Simulation summary

When an O atom (in Cl3H2HfO3Ti; bonded to Ti and Hf) of the adsorbed product of the step Hf-O-H* + TiCl4 → Hf-O-TiCl3* + HCl (earlier: HfCl4 binds at O-H and loses Cl as HCl, then H2O replaces the grafted group's Cl with OH, releasing HCl (three times)) on α-cristobalite SiO2(101) with 4.9 single silanols per nm² (coverage 0.61 per nm²) is calculated with PBEsol ΔSCF on r²SCAN+rVV10 geometries (remark: its lab check passed, but had no case like this; the product may have lower forms), the core-level O 1s binding energy (from the vacuum level of the adsorbate-free surface, calibrated to one measured line) is 536.64 eV and the core-level O 1s binding-energy shift (relative to the substrate's own line) is -1.31 eV.